Computed values

compound; symmetry; functional; result
PuBr₂Cl₅; C2/m; r2SCAN+rVV10; ΔE to next VB (same spin) 0.13 eV
U₃O₈; Ama2; r2SCAN+U; "ΔE to next VB (same spin) 0.00 eV; energy separation between the spin-up and spin-down valence-band maxima 0.20 eV"
Rb₂PuI₄Cl₂; P1̄; r2SCAN+rVV10; ΔE to next VB (same spin) 0.05 eV
Cs₂RbV₃F₁₂; P1̄; r2SCAN+U; ΔE to next VB (same spin) 0.04 eV
MgCo₄O₈; C2; r2SCAN+U; ΔE to next VB (same spin) 0.00 eV
Ra₂ScAmO₆; Fm3̄m; r2SCAN meta-GGA; ΔE to next VB (same spin) 0.10 eV
Na3UF7; Cm; r2SCAN+U; ΔE to next VB (same spin) 0.11 eV
AgVS₂; P6̄m2; r2SCAN meta-GGA; ΔE to next VB (same spin) 0.53 eV
CoTcO₄Br; P1̄; r2SCAN+U+rVV10; ΔE to next VB (same spin) 0.01 eV
TiVSe₃; R3̄; r2SCAN meta-GGA; ΔE to next VB (same spin) 0.17 eV
Fe3Pa(BO3)4; P1; r2SCAN+U; "ΔE to next VB (same spin) 0.29 eV; energy separation between the spin-up and spin-down valence-band maxima 0.79 eV"
GdInTe₂; R3̄m; r2SCAN+rVV10; ΔE to next VB (same spin) 1.49 eV
Sr6ZnRu2O12; C2/m; r2SCAN meta-GGA; ΔE to next VB (same spin) 0.00 eV
CsLuMnO₃; Cmcm; r2SCAN+U; ΔE to next VB (same spin) 0.00 eV
olivine Mn₂GeS₄; -; r2SCAN meta-GGA; ΔE to next VB (same spin) 0.18 eV
Cs2VI5; Fmm2; r2SCAN+U+rVV10; ΔE to next VB (same spin) 0.08 eV
K₃NaCo₂Cl₈; P3̄m1; r2SCAN+U+rVV10; ΔE to next VB (same spin) 0.00 eV
CrTaO₄; C2/m; r2SCAN+U; ΔE to next VB (same spin) 0.27 eV
Ca₂NpTcN₅; Cmc2₁; r2SCAN meta-GGA; ΔE to next VB (same spin) 0.00 eV
Cs₂PbPuSe₄; P2/m; r2SCAN+rVV10; ΔE to next VB (same spin) 0.31 eV
Pb₂CoNpO₈; Cmmm; r2SCAN meta-GGA; ΔE to next VB (same spin) 0.12 eV
BaMnAsF; P4/nmm; r2SCAN meta-GGA; ΔE to next VB (same spin) 0.00 eV
MnNbVO₆; Cm; r2SCAN+U; ΔE to next VB (same spin) 0.72 eV
Na6CoS4; P63mc; r2SCAN meta-GGA; ΔE to next VB (same spin) 0.00 eV